crystal  case  theory  ¹³C isotropic hyperfine parameter a_iso [MHz]  dipolar ¹³C hyperfine coupling constant T (A∥ = a_iso + 2T) [MHz]  atomic spin population (Voronoi partitioning) [electrons]
4H-SiC  complex of chlorine incorporated on the carbon sublattice and vanadium incorporated on the silicon sublattice, 4H polytype, charge +2, spin 1, on the quasi-cubic site of C and the quasi-cubic site of Si, about C3v symmetry, nucleus: C with 3 Si at 1.84 to 1.85 Å and 1 V at 1.98 Å, 1.98 Å from the atom with the most spin, mean of 3 alike  DD-PBE0 on HSE06 geometries  -9.85  1.71  0.008